Calculated properties

compound; space group; observed; method; remark; result
Cs2LiAuO2; Fmmm; -; r2SCAN; -; "density 5.44 g/cm^3; energy above the convex hull of competing phases 44 meV per atom; cohesion energy 3.26 eV/atom"
SrRhIO6; P312; -; HSE06; -; calculated smallest direct band-gap energy Eg,dir 3.68 eV
LiNb2In2; I4/mmm; -; PBEsol; -; "density 7.48 g/cm^3; DOS at the Fermi level 0.35 per eV per atom"
spinel Mg2GeO4; -; "density 4.38 g/cm³ (spinel); Mg2GeO4 (spinel, Fd-3m): optical gap 5.1 eV (film, spectroscopic ellipsometry)"; HSE06; -; "calculated smallest direct band-gap energy Eg,dir 5.25 eV; density 4.39 g/cm^3; energy above the convex hull of competing phases -32 meV per atom"
SrGa2Sb2O7; R32; -; r2SCAN, of the electrons alone, at long wavelengths; -; "index of refraction 1.854; n_max − n_min 0.149"
ICl3; P-1; -; r2SCAN+rVV10 with independent particles and HSE06's gap, where absorption reaches 1 per μm; by direct transitions alone, 0.60 eV above the indirect gap; optical absorption edge taken at α = 1 μm⁻¹ 3.19 eV
Tl2ZnGeTe4; I-42m; -; r2SCAN+rVV10; -; "lowest Γ-point optical vibrational wavenumber 25 cm-1; highest vibrational frequency 233 cm-1"
brucite Mg(OH)2; P-3m1; formation enthalpy -924.2 kJ/mol (298 K, crystalline); r2SCAN+rVV10; -; ΔHf -1.91 eV/atom
LaSeF; P63/mmc; -; r2SCAN+rVV10; -; ΔHf -3.38 eV/atom
Nb3O7F; Cmmm; -; r2SCAN; -; cell volume per atom 14.2 Å³/atom
TlInS2; I4/mcm; -; a calculation of effective masses (r2SCAN on HSE06+D3's structure, without spin-orbit coupling); -; "mh* along the lightest direction 0.39 m0; largest principal effective mass of holes 1.65 m0; splitting between the top two valence bands at the VBM 1.33 eV; minimum interband spacing to the next-higher band over near-edge electron states 1.69 eV; minimum splitting between the top two valence bands near the VBM 1.24 eV; r2SCAN mean effective mass m* of the heavier carrier type 0.53 m0"
TiGe2O6; P-31m; -; derived from r2SCAN and from harmonic phonons (PBEsol); -; PBEsol harmonic phonon heat capacity per unit volume at 298 K 3.11 MJ/(m³·K)